Computed values

| formula | symmetry | system | functional | remark | result |
|---|---|---|---|---|---|
| tetragonal RbLiHgTe$_2$ | I$\bar{4}$m2, tetragonal | - | DFT-PBEsol | - | hole mass (harmonic mean over directions) 0.175 m_e; shear modulus (Hill average) 10.18 GPa; Young's modulus (Hill average) 26.27 GPa; elastic constant C11 47.13 GPa; elastic constant C12 7.26 GPa |
| InB4NAs4 | R3m | - | vdW-DF | - | hole mass (harmonic mean over directions) 0.309 m_e |
| triclinic HfZrTiTeS$_5$ | P1, triclinic | - | r²SCAN+D3(BJ) | - | hole mass (harmonic mean over directions) 0.371 m_e; highest zone-centre vibration of the computed cell 329.1 cm⁻¹; energy of mixing from HfZrTiS6 and HfZrTiTe6 in the R3 structure 10.71 meV/atom |
| rhombohedral MgCdO$_2$ | R3m, rhombohedral | - | vdW-DF3-opt2 | doubtful | hole mass (harmonic mean over directions) 0.616 m_e |
| CsLiMgTe2 | C2/m | - | DFT-PBEsol | doubtful | hole mass (harmonic mean over directions) 0.610 m_e |
| monoclinic BeZnTeS | Pm, monoclinic | - | DFT (LDA) | doubtful | hole mass (harmonic mean over directions) 0.481 m_e |
| In2Ga2TeS5 | Cm | - | r²SCAN+D3(BJ) | - | hole mass (harmonic mean over directions) 0.482 m_e; highest zone-centre vibration of the computed cell 392.2 cm⁻¹; energy of mixing from InGaS3 and InGaTe3 in the Cmc21 structure 14.15 meV/atom |
| HgZnSSe | P63mc | - | LMBJ | - | hole mass (harmonic mean over directions) 0.404 m_e |
| AlZn2KS4 | No. 121 | - | TM | doubtful | hole mass (harmonic mean over directions) 1.733 m_e |
| triclinic LiCuZnSnS$_2$Se$_2$ | P1, triclinic | - | DFT-PBEsol | - | hole mass (harmonic mean over directions) 0.318 m_e; shear modulus (Hill average) 22.56 GPa; Young's modulus (Hill average) 59.46 GPa; highest zone-centre vibration of the computed cell 409.7 cm⁻¹; energy of mixing from Cu2ZnSnS2Se2 and Li2ZnSnS2Se2 in the C2 structure 1.435 meV/atom; Poisson's ratio (Hill average) 0.317 |
| rhombohedral YLuPdZnO$_6$ | R3, rhombohedral | - | DFT (r2SCAN) | - | hole mass (harmonic mean over directions) 1.680 m_e; highest zone-centre vibration of the computed cell 638.9 cm⁻¹; energy of mixing from Y2PdZnO6 and Lu2PdZnO6 in the R-3 structure 0.836 meV/atom |
| rhombohedral Mg$_2$Ga$_2$O$_5$ | R3m, rhombohedral | - | HSE12 | doubtful | hole mass (harmonic mean over directions) 2.348 m_e |
| InAl3As3Sb | P3m1 | - | BEEF-vdW | doubtful: the gap is so narrow that the bands may be inverted | hole mass (harmonic mean over directions) 0.145 m_e |
| monoclinic Li$_4$Ba$_2$Ca$_2$Sb$_3$As | Cm, monoclinic | - | DFT-PBEsol | doubtful: it relaxed to a cell whose proportions differ from the given one's by over 8% | hole mass (harmonic mean over directions) 0.164 m_e; shear modulus (Hill average) 29.44 GPa; Young's modulus (Hill average) 70.12 GPa; highest zone-centre vibration of the computed cell 396.1 cm⁻¹; energy of mixing from Li2BaCaAs2 and Li2BaCaSb2 in the P-3m1 structure 10.02 meV/atom; Poisson's ratio (Hill average) 0.191 |
| tetragonal Na$_3$H$_2$At | I4/mmm, tetragonal | - | DFT-PBEsol | - | hole mass (harmonic mean over directions) 0.998 m_e; shear modulus (Hill average) 9.85 GPa; Young's modulus (Hill average) 25.29 GPa; elastic constant C11 31.70 GPa; elastic constant C12 25.87 GPa |
| hexagonal AuRhO$_2$ | P6$_3$/mmc, hexagonal | - | DFT-PBEsol | - | hole mass (harmonic mean over directions) 3.635 m_e; shear modulus (Hill average) 49.87 GPa; Young's modulus (Hill average) 137.8 GPa; elastic constant C11 251.3 GPa; elastic constant C12 127.8 GPa |
| monoclinic MgGeO$_3$ | P2$_1$/m, monoclinic | - | HLE16 | - | hole mass (harmonic mean over directions) 4.661 m_e |
| monoclinic K$_2$CaPbO$_4$ | P2/m, monoclinic | - | mBJ | - | hole mass (harmonic mean over directions) 2.843 m_e |
| rhombohedral YAgSSe | R$\bar{3}$m, rhombohedral | - | rMS-RPBEl | - | hole mass (harmonic mean over directions) 1.159 m_e; energy relative to the P21 structure 32.01 meV/atom |
| rhombohedral ZrSi$_3$C$_4$ | R3m, rhombohedral | - | r²SCAN+rVV10 | - | hole mass (harmonic mean over directions) 0.725 m_e |
| tetragonal YSc$_2$InN$_4$ | P4/mmm, tetragonal | - | mBJ | doubtful | hole mass (harmonic mean over directions) 0.619 m_e |
| RbScGeBr2Cl4 | C2 | - | DFT-PBEsol | doubtful | hole mass (harmonic mean over directions) 4.586 m_e |
| tetragonal BaSrCl$_4$ | P4/nmm, tetragonal | 2/2 superlattice | DFT-PBEsol | doubtful | hole mass (harmonic mean over directions) 1.096 m_e |
| rhombohedral Li$_2$TeBr$_6$ | R$\bar{3}$, rhombohedral | - | DFT (LDA) | - | hole mass (harmonic mean over directions) 1.115 m_e; shear modulus (Hill average) 15.00 GPa; Young's modulus (Hill average) 38.22 GPa; elastic constant C11 54.24 GPa; elastic constant C12 16.34 GPa; elastic constant C13 17.96 GPa |
| orthorhombic HfTiS$_4$ | Pmn2$_1$, orthorhombic | - | SCAN+rVV10 | - | hole mass (harmonic mean over directions) 0.920 m_e |
| monoclinic Al$_4$N$_3$P | Pm, monoclinic | - | DFT (r2SCAN) | - | hole mass (harmonic mean over directions) 0.394 m_e |
| CaC4Se4 | I41/amd | - | DFT (r2SCAN) | doubtful | hole mass (harmonic mean over directions) 1.289 m_e |
| rhombohedral KNa$_2$Ag$_3$SbP | R3m, rhombohedral | - | DFT-PBEsol | - | hole mass (harmonic mean over directions) 0.225 m_e |
| monoclinic Ga$_4$AlP$_2$Sb$_3$ | Cm, monoclinic | - | rev-vdW-DF2 | - | hole mass (harmonic mean over directions) 0.091 m_e |
| monoclinic AcLaTl$_2$Se$_3$S | Pm, monoclinic | - | LAK | - | hole mass (harmonic mean over directions) 0.411 m_e |
| orthorhombic MgSbAs | Pna2$_1$, orthorhombic | - | DFT-PBEsol | - | hole mass (harmonic mean over directions) 0.448 m_e; shear modulus (Hill average) 13.53 GPa; Young's modulus (Hill average) 36.30 GPa; highest zone-centre vibration of the computed cell 301.4 cm⁻¹; energy of mixing from MgSb2 and MgAs2 in the Pna21 structure 7.078 meV/atom; Poisson's ratio (Hill average) 0.342 |
| trigonal Sn$_2$PtS$_6$ | P$\bar{3}$1m, trigonal | - | rVV10 | - | hole mass (harmonic mean over directions) 0.449 m_e; shear modulus (Hill average) 21.48 GPa; Young's modulus (Hill average) 54.27 GPa; elastic constant C11 135.2 GPa; elastic constant C12 32.58 GPa; elastic constant C13 16.82 GPa |